Formula & Space group & Case & Method & Remark & Result \\
\hline
ordered Ga1.5Al0.5O3 & No. 8 & ε = +1.5% along [001], all other strain components zero & MACE-MPA-0 (machine-learned potential) & - & E_strained − E_unstrained 2.224 meV/atom; uniaxial normal stress (compression negative) 4.408 GPa \\
LaH2F & P6/mmm & -1% uniaxial strain along [11-20] & PBEsol & without LO-TO splitting & ω_max(Γ) 1139 cm⁻¹ \\
In4PAsSb2 & Pm & - & PBE & - & formation energy from the elements -0.2 eV atom⁻¹ \\
ScPb2NbO6 & No. 38 & -2% (100) biaxial strain & PBE & - & mean atomic volume 14 Å³ per atom \\
ZrTiO4 & P21/m & - & PBE & - & mean atomic volume 11 Å³ per atom \\
ordered InSb0.5As0.5 & No. 115 & +3% (001) biaxial strain & PET-OMAD-S (machine-learned potential) & - & E_strained − E_unstrained 9.564 meV/atom; average in-plane stress (tensile positive) 1.558 GPa \\
ordered CuIn0.5Ga0.5Se2 & No. 82 & +3% (001) biaxial strain & PBE & - & mean atomic volume 25 Å³ per atom \\
MgO & Fm-3m & +1.6% biaxial strain in the (001) plane & PBE & - & hole eff. mass (directional harmonic avg.) 0.848 mₑ \\